Simulation summary

Zr₂CoPt₃Si₄ (zirconium cobalt platinum silicide) (P-4m2) by r²SCAN → K_0 184 GPa